When orthorhombic Sn$_{2}$Si$_{2}$Ge$_{3}$C (Cmm2) is calculated with HSE06 (remark: doubtful: it includes the strain energy of another functional's geometry), the Sn$_{2}$Si$_{5}$C–Sn$_{2}$Ge$_{5}$C mixing energy (Cmm2 endmembers as reference) is -26.86 meV atom⁻¹.
When orthorhombic Sn$_{2}$Si$_{4}$GeC (Cmm2) is calculated with MS2 (remark: doubtful: it includes the strain energy of another functional's geometry), the Sn$_{2}$Si$_{5}$C–Sn$_{2}$Ge$_{5}$C mixing energy (Cmm2 endmembers as reference) is -8.094 meV atom⁻¹.